Simulation summary

Compound & Space group & Functional & Result \\
\hline
Y₂PtAl₈ & P4/mmm, tetragonal & r2SCAN meta-GGA & real part ε1 of the complex permittivity for 633 nm light 4.6; imaginary permittivity ε″ at 633 nm 24 \\
LaAgOS & Pcca, orthorhombic & r2SCAN shifted to the HSE06 gap & energy at which direct absorption first reaches 1 per micrometre 3.52 eV; computed absorption edge offset above Eg 0.14 eV; energy at which direct absorption first reaches 10 per micrometre 3.76 eV; α at 589 nm (direct transitions only) 0.00 per μm; maximum theoretical PV efficiency for a 0.5-micrometer-thick absorber (direct absorption only) 1.2 % \\